Computed values

Formula; Case; Method; Remark; E_slab+ads − E_slab − E_ads,free [eV]
Hf(OEt)4 adsorbed on α-cristobalite SiO2(101) with 2.4 OSiMe3 and 2.4 OH per nm²; molecularly adsorbed at 0.61 per nm²; ωB97M-V//r2SCAN+rVV10; "not checked against measurements; one of several forms of this termination; counts from the monomer, though the vapour can be largely dimers"; -1.18